According to TASK, Rb2SeBr6 (Fm-3m) (in the Rb2SeCl6 lattice) has a theoretical band gap of 2.24 eV.